{"compound": "Si-O scission by HO2⁻(aq) (no O-O scission in the anion, SiO2 modeled as the cluster Si(OSiH3)3-OSiH3)", "system": "3 further explicit waters, etchant at 1 mol/L, associative path", "method": "PBE0-D3(BJ)/SMD//B3LYP-D4", "remark": "this method missed its lab check", "ΔG‡ at 25 °C (maximum rise in G from the reactants or any prior minimum) [kJ mol⁻¹]": 60.0, "lg(k/s⁻¹) per bond from Eyring theory at 25 °C and c(etchant) = 1 mol/L": 2.3}